{"compound": "Lu2Pt", "space_group": "Pnma", "system": "r2SCAN structure, axes b < a < c", "method": "r2SCAN+SOC + Boltzmann transport with a constant mean free path", "remark": "the same calculation in r2SCAN missed its lab check; so anisotropic that a polycrystal's value can lie far from the mean", "apparent carrier density from the size of the mean Hall coefficient at 295 K [×10²² cm⁻³]": 2.84, "Hall mobility at 295 K per nm of mean free path [cm²/(V s)]": 0.824}
{"compound": "Pt(MeCp)Me3 adsorbed on fluorinated monoclinic HfO2(-111), with 18.3 F per nm²", "system": "0.76 intact molecules per nm²", "method": "ωB97M-V//r2SCAN+rVV10", "remark": "not checked against measurements; the surface is metastable, as it has a lower form; a bond of the surface opens", "adsorption energy (negative if bound) [eV]": -0.79}